Simulation summary

1. bare Cu(111), one impact of a neutral 5 eV F atom, incident along the normal, on a line that passes 0.71 Å from Cu at the top and 1.90 Å from Cu at the top, slab at 0 K: r2SCAN molecular dynamics (remark: not checked against measurements; a longer run might end differently; one trajectory, not a mean) relaxed vertical depth of the F left in or on the host, below its highest atom, negative above -1.5 angstrom, number of bonds of the slab remaining broken among retained atoms, after relaxation 0.00